Simulation summary

compound	space group	case	theory	remark	transition level ε(-/3-) measured from the VBM [eV]	transition level ε(-/3-) measured down from the CBM [eV]
cristobalite-like GeSe2	I-42d	interstitial B	DD-RSH-CAM	a lower state may be missing; this method missed its lab check	2.32	0.53